Simulation summary

1. reaction Ru(EtCp)(dmpd)* → Ru(CH3C(CH)CHC(CH2)CH3)(EtCp)* + H* on Ru(10-15), dmpd: 2,4-dimethylpentadienyl: RPBE//rev-vdW-DF2 (remark: this method puts whole depositions too far uphill) reaction energy (each species adsorbed separately) -1.04 eV
2. InP [F$\bar{4}$3m], ordered alloy with carbon at a site fraction x = 1/8 on the indium sublattice, F$\bar{4}$3m In$_{7}$CP$_{8}$ simulation cell, zero net charge: DFT (r2SCAN) mean lattice constant a (of the host's cell) 5.737 Å, volume change per C atom (from the pure host) -34.4 Å³
3. H* + W(OH)F$_{4}$* → H$_{2}$O* + WF$_{4}$* on Si-terminated tetragonal WSi$_{2}$(112): harmonic transition-state theory on rev-vdW-DF2 (remark: this method missed its lab check on barriers; only an estimate, as no saddle converged) log10 of the forward rate constant in s⁻¹ (200 °C, per site at unit coverages) -8.9, log10 of the forward rate constant in s⁻¹ (300 °C, per site at unit coverages) -4.7, log10 of the forward rate constant in s⁻¹ (400 °C, per site at unit coverages) -1.7, log10 of the backward rate constant in s⁻¹ (300 °C, per site at unit coverages) 5.6
4. an isolated pair of neutral Ni and Sn atoms, lowest electronic state found, relative to the separate atoms: scalar-relativistic CCSD(T) (remark: not checked against measurements; less sure, as one determinant describes the pair poorly) interaction energy (2.2 Å apart) -1.957 eV
5. B$_{6}$Y [Pm$\bar{3}$m], r²SCAN geometry: r²SCAN + SOC + Boltzmann transport with a constant mean free path (remark: the same calculation in r2SCAN missed its lab check) apparent carrier density from the size of the mean Hall coefficient at 295 K 2.72 ×10²² cm⁻³, Hall mobility at 295 K per nm of mean free path 1.49 cm²/(V s)
6. wurtzite AlN, $\mathrm{As_{i}}$, charge state -1, free-carrier scattering neglected, directionally averaged: HSE06 (partly with r²SCAN force constants) + T-matrix and Boltzmann transport (remark: the same calculation in r2SCAN missed its lab check on dopants that give free carriers; the defect's scattering is probably a little low; rough, as a distortion around the defect is nearly unstable) threshold defect concentration (lowering the lattice thermal conductivity at 300 K by 10%) 9.9e+17 cm⁻³, threshold defect concentration (lowering the lattice thermal conductivity at 300 K by 50%) 1.8e+19 cm⁻³
7. F-covered Rh(111) (9.1 F atoms per nm² on the terrace), etch step *RhF + *F → RhF2(g) (the Rh is an adatom, and takes F from the terrace), surface unit cell of 0.99 nm²: r²SCAN+rVV10 (remark: another form of the site takes a further ligand with no barrier; its electronic state is in doubt; r2SCAN+rVV10's magnetism here may be an artefact; the open-shell product is less sure) zero-point correction to the reaction energy (to the separated products) -0.02 eV
8. gas-phase ion-pair formation e⁻ + SiH3(Me-amd) → SiH2(Me-amd)⁺ + H⁻ + e⁻, Me-amd: N,N'-dimethylacetamidinato: B2GP-PLYP-D3(BJ)//ωB97X-D3(BJ) (remark: not checked against measurements) thermochemical threshold energy at 0 K 7.61 eV
9. wz-GaN:Mg,Ti with 8.33% Mg and 8.33% Ti as percentages of all cation sites, (0001)-oriented film at 0% biaxial strain, single Ga$_{40}$Mg$_{4}$Ti$_{4}$N$_{48}$ special quasirandom structure: r²SCAN+rVV10 (remark: not checked against measurements) longitudinal sound speed along c at open circuit 7.88 km/s
10. one aluminum atom incorporated on the molybdenum sublattice of tetragonal MoSi$_{2}$ at 1.1 Å below the silicon-terminated (112) face: BEEF-vdW on rescaled rev-vdW-DF2 geometries (remark: the same calculation in rev-vdW-DF2 missed its lab check on pure metals) substitution energy (Al taken from solid Al, Mo returned to solid Mo) 2.57 eV, segregation energy (from the like site 5.0 Å deep, negative if this site is favored) -0.29 eV
11. antipolar orthorhombic (Pbca) ZrO2 with Gd on 12.5% of the cation sites, Ti on 6.25% of the cation sites and compensating vacancies on 3.12% of the O sites, stress-free, one quasi-random Zr26Gd4Ti2O62 cell: DFT (LDA) (remark: not checked against measurements; the polar phase is strongly distorted) energy relative to the polar Pca21 phase 7.0 meV per formula unit
12. the reaction CH3CHNHCH3* → CH3CNHCH3* + H* on Ir(111): harmonic transition-state theory on rev-vdW-DF2 (remark: this method missed its lab check on barriers) log10 of the forward rate constant in s⁻¹ (200 °C) 9.3, log10 of the forward rate constant in s⁻¹ (300 °C) 10.0, log10 of the forward rate constant in s⁻¹ (400 °C) 10.5, log10 of the backward rate constant in s⁻¹ (300 °C, per site at unit coverages) 6.6
13. an extra F atom in amorphous Ta4N5, in one cell, at the most stable site, with nearby atoms Ta 2.08, Ta 2.27, Ta 2.30 Å away: DFT (r2SCAN) (remark: a most stable site has a host atom moved to another place, and a lower one may have been missed; a learned potential made the glass) vibrational frequency of F in the fixed host (lowest of three modes) 259 cm⁻¹, vibrational frequency of F in the fixed host (middle of three modes) 334 cm⁻¹, vibrational frequency of F in the fixed host (highest of three modes) 444 cm⁻¹
14. elementary step SiH$_{2}$I* → SiHI* + H* on the Si-terminated (011) surface of PtSi (axes b < a < c): rev-vdW-DF2 (remark: this method missed its lab check) activation barrier from the adsorbed reactant 0.51 eV
15. NiSi$_{2}$ [Fm$\bar{3}$m], suspended (111)-oriented film, 0.62 nm in thickness,, 6 atomic layers thick, Si surface and Ni subsurface layers on each side, 0.78 Å apart before relaxation: PBEsol on rescaled r²SCAN geometries (remark: this method missed its lab check on elements' work functions) work function 4.56 eV
16. gas-phase reaction Hf(NEt2)4 → HfH(NEt2)3 + EtN=CHMe: r²SCAN-D4//PBE0-D3(BJ) (remark: not checked against measurements) reaction enthalpy at 298 K 160.8 kJ/mol
17. amorphous In-Zn oxide (In:Zn = 1:1), O atom (neighbours Zn at 1.96 Å (which has 4 O), In at 2.02 Å (5 O), In at 2.14 Å (6 O)), defect-free, quenched sample 1, 1 eV broadening, energy scale calibrated to ZnO's measured peak: LAK with a full core hole on r²SCAN geometries (remark: such values missed their lab check; a learned potential made the glass) onset of the O K-edge absorption (where the cross-section reaches 0.25 Mb) 531.09 eV, centroid of the O K-edge absorption (over 528 to 548 eV) 538.26 eV, peak energy of the O K-edge absorption (1st of 3 peaks) 533.7 eV, peak energy of the O K-edge absorption (2nd of 3 peaks) 536.0 eV, peak energy of the O K-edge absorption (3rd of 3 peaks) 538.8 eV
18. polar orthorhombic (Pca21) ZrO2 with Ce on 12.5% of the cation sites, with the dopants filling adjacent cation planes in turn, normal to the polar phase's b axis, stress-free, Zr28Ce4O64 cell: DFT (PBEsol) lattice constant a 5.285 Å, lattice constant b 5.104 Å, lattice constant c 5.130 Å
19. the reaction SiFN(CH3)2* → SiN(CH3)2* + F* on Si-terminated IrSi(011) (axes b < a < c): RPBE//rev-vdW-DF2 activation barrier from the adsorbed reactant 0.69 eV
20. gaseous AlCl3(NCMe), NCMe: acetonitrile: PBE0-D3(BJ) Al-Cl distance (centre to ligand) 2.107 Å, Al-N distance (centre to ligand) 1.969 Å, intrinsic atomic orbital charge on the central Al 0.98 e, Bader charge on the central Al 2.46 e
21. BaNi$_{2}$Si$_{2}$ [Cmcm], r2SCAN-relaxed structure, b < a < c: hybrid DFT (HSE06) product ρλ of resistivity and mean free path (constant mean free path, along a) 29.8 ×10⁻¹⁶ Ω m², product ρλ of resistivity and mean free path (constant mean free path, along b) 24.2 ×10⁻¹⁶ Ω m², product ρλ of resistivity and mean free path (constant mean free path, along c) 24.9 ×10⁻¹⁶ Ω m², product ρλ of resistivity and mean free path (constant mean free path, from the conductivity's mean over directions) 26.1 ×10⁻¹⁶ Ω m²
22. SiF$_{3}$–SnH$_{3}$ + H2O (aqueous Si–Sn cleavage, SiGeSn cluster model), pure water, 3 explicit water molecules added, via the associative pathway: ωB97M-V/SMD//B3LYP-D4 (remark: this method missed its lab check) electronic energy of the reactant complex relative to the separated reactants -21.9 kJ/mol, electronic energy of the first transition state relative to the separated reactants (Si-O forms) -23.6 kJ/mol, electronic energy of the first intermediate relative to the separated reactants (adduct) -33.4 kJ/mol, electronic energy of the second transition state relative to the separated reactants (H transfer) -23.4 kJ/mol, electronic energy of the second intermediate relative to the separated reactants (adduct) -36.9 kJ/mol, electronic energy of the third transition state relative to the separated reactants (Si-Sn breaks) 4.8 kJ/mol
23. AsNiRh [P4/nmm], r²SCAN geometry: hybrid DFT (HSE06) mean Fermi velocity 8.25 ×10⁵ m/s
24. Hf [P6$_{3}$/mmc], $\mathrm{O_{i}}$ migration: RPBE on rescaled r²SCAN geometries (remark: the same calculation in r2SCAN missed its lab check on diffusivities) migration barrier for diffusion in three dimensions (without zero-point energy) 1.87 eV, migration barrier for diffusion in three dimensions (with zero-point energy from r2SCAN) 1.87 eV
25. bare (010) surface of β-Ga$_{2}$O$_{3}$, reaction Ga* + 3 HCl(g) + 2 NH3(g) → Ga vacancy holding 3 H + GaCl3(NH3)2(g) at a top Ga atom (originally bonded to 3 O), surface unit cell of 1.37 nm²: HSE06-D3(BJ)//r²SCAN+rVV10 (remark: not checked against measurements; the surface is metastable, as it has a lower form) overall reaction energy per atom removed -6.07 eV
26. midpoint configuration between AbC AcB and AbC BaC in antiparallel-stacked bilayer SnSe$_{2}$, biaxially strained by +4%, stacking written from the bottom layer up, anion sites capitalized: r²SCAN+rVV10 (remark: not checked against measurements) energy relative to AbC AcB stacking 27.46 meV per unit cell, interlayer spacing between the facing atomic planes 3.141 Å
27. interstitial O in amorphous In-Ga-O with an In/Ga atomic ratio of 1/1, at a site where it rests at charge 0 as a peroxide ion, with O bonded to Ga at 1.93 Å, and O bonded to Ga at 1.87 Å, Ga at 1.91 Å: DFT (r2SCAN) (remark: a learned potential made the glass; not checked against measurements, and a related check on crystals missed; one site in one model) transition level above valence band (0/-2) 0.70 eV
28. bare amorphous HfO2: HSE06//r²SCAN+rVV10 (remark: one small patch, and a learned potential made the glass; a thin slab's edges, which may be those of its other face) valence band maximum relative to the vacuum level -7.76 eV, conduction band minimum relative to the vacuum level -2.43 eV
29. polar dissociation of an isolated Pt(OH)$_{2}$ molecule to Pt(OH)⁺ and OH⁻ by electron impact: B2GP-PLYP-D3(BJ)//ωB97X-D3(BJ) (remark: not checked against measurements; a ground state's spin is unsure) thermochemical threshold energy at 0 K 10.98 eV
30. the aqueous cleavage of the Si-H bond of SiF3-H by OH⁻, 3 further explicit waters, etchant at 1 mol/L, an alternative to the lowest path found, associative path: r²SCAN-D4/SMD//B3LYP-D4 (remark: this method missed its lab check; rough, as a constrained structure stands in for a saddle) Gibbs energy barrier at 25 °C (largest rise from the reactants or any minimum reached first) 77.8 kJ/mol
31. atomic C adsorbate on the Si-terminated HfSi(210) slab (bulk lattice parameters b < c < a): rev-vdW-DF2 (remark: this method missed its lab check; the surface itself rearranges) formation energy (against CH4(g) and H2(g)) 2.28 eV
32. gas-phase reaction [Cu(OtBu)]2 → 2 Cu(OtBu): a collision-limit estimate on ωB97M-V//PBE0-D3(BJ) (remark: not checked against measurements; unsure, as CCSD(T) disagrees) log10 of an upper bound on the high-pressure rate constant in s⁻¹ (200 °C) -5.0, log10 of an upper bound on the high-pressure rate constant in s⁻¹ (300 °C) -0.8, log10 of an upper bound on the high-pressure rate constant in s⁻¹ (400 °C) 2.2